formula, space group, case, functional, remark, surface energy [J/m2], expt.
chalcopyrite CuGaS2, I-42d, "(110) surface, 3.8 Å film", DFT-PBE, -, 0.31, -
antifluorite Li2Se, Fm-3m, "(111) surface, 13.7 Å film", DFT-PBEsol, -, 0.33, -
brookite TiO2, Pbca, "(010) surface, 9.3 Å film", SevenNet-0 (machine-learned potential), -, 0.75, "TiO2 (brookite, Pbca): mean surface energy 1 J/m² (calorimetry)"
layered alpha-lithium aluminate(112̄0), -, d_slab = 14.0 Å, DFT-r2SCAN, -, 2.31, -
RuIr2NiAl4, R-3m, "(10-10) surface, 6.0 Å film", SevenNet-0 (machine-learned potential), -, 2.20, -
monoclinic In₂AlP₃(010), "Cc, #9", d_slab = 12.2 Å, PET-OMAD-S (machine-learned potential), -, 0.83, -
zinc-blende gallium nitride(110), -, d_slab = 4.8 Å, MACE-MPA-0 (machine-learned potential), -, 1.58, -
monoclinic ordered Zr₀.₅Ti₀.₅O₂(010), "Pc, #7", d_slab = 9.8 Å, DFT (LDA), -, 1.23, -
In2Al5, C2/m, "(100) surface, 13.4 Å film", DFT-PBE, doubtful: it includes the strain energy of another functional's geometry, 0.77, -
trigonal B₂AlAsSb₂(112̄0), "P3m1, #156", d_slab = 7.6 Å, DFT-PBEsol, -, 0.97, -
tetragonal dizirconium silicide(101), "I4/mcm, #140", d_slab = 6.2 Å, RPBE, doubtful: it includes the strain energy of another functional's geometry, 1.92, -
trigonal InGaAlAs₃(112̄0), "P3m1, #156", d_slab = 6.2 Å, DFT (LDA), doubtful: it includes the strain energy of another functional's geometry, 0.81, -
YScN2, P4/mmm, "(110) surface, 11.7 Å film", DFT-PBEsol, -, 1.05, -
tetragonal BaSrZr₂O₆(100), "I4̄2m, #121", d_slab = 11.8 Å, MACE-MPA-0+D3(BJ) (machine-learned potential), -, 1.31, -
hexagonal RhAl₃(112̄0), "P6̄m2, #187", d_slab = 4.4 Å, MACE-MPA-0 (machine-learned potential), -, 1.35, -
Nb2As3P, Cm, "(010) surface, 8.3 Å film", PET-OMAD-S (machine-learned potential), -, 1.71, -
Ge2N2O, Cmc21, "(010) surface, 8.8 Å film", PBE+D3(BJ), doubtful: it includes the strain energy of another functional's geometry, 1.62, -
moganite (silica), -, "(001) surface, d_slab = 10.3 Å", DFT (LDA), -, 2.45, SiO2 (phase not stated): mean surface energy 0.307 J/m² (silica)
B2 VMn(110), -, d_slab = 6.0 Å, DFT-PBE, doubtful: it includes the strain energy of another functional's geometry, 3.31, -
monoclinic In₃AlGa₂P₃As₃(010), "Cm, #8", d_slab = 18.3 Å, r²SCAN+D3(BJ), doubtful: it includes the strain energy of another functional's geometry, 0.69, -
hexagonal LaCuGe(112̄0), "P6₃/mmc, #194", d_slab = 4.3 Å, DFT-PBEsol, -, 1.31, -
orthorhombic ordered Ta₀.₂₅Nb₀.₇₅S₂(100), "Cmmm, #65", d_slab = 8.5 Å, PET-MAD-S 1.6 (machine-learned potential), -, 0.32, -
hexagonal Ca₂SbBr(112̄0), "P6̄m2, #187", d_slab = 7.9 Å, DFT-PBEsol, -, 0.32, -
trigonal CdHgZnSe₃(112̄0), "P3m1, #156", d_slab = 10.5 Å, Stillinger-Weber (force field), -, 0.71, -